First-principles data

According to r²SCAN+rVV10, H2 adsorbed on a full inhibitor layer of octylphosphonic acid (bound by OctPO3H2 → PC8H18O3* + ½ H2; 5.4 per nm²) on W(110) (clean surface) (A = 1.48 nm² per cell) has a nearest-neighbour distance from the molecule's H to surface W of 1.85 Å, a max. intramolecular H-H elongation (adsorbed vs. gas phase) of 16 % and a net Bader charge of the adsorbed molecule of -0.11 e.
According to r²SCAN+rVV10, bis(ethylcyclopentadienyl)ruthenium adsorbed on a full inhibitor layer of (dimethylamino)trimethylsilane (bound by SiMe3(NMe2) → SiC5H14N* + ½ H2; 2.0 per nm²) on bare tetragonal W₂N(001), β-Mo₂N-type (A = 1.46 nm² per cell) (remark: its electronic state is in doubt; the slab has a lower form) has a nearest-neighbour distance from the molecule's H to surface W of 2.82 Å, a Δz of the precursor's Ru from the undisturbed layer's top heavy atom, positive above it of 1.5 Å and a net Bader charge of the adsorbed molecule of -0.05 e.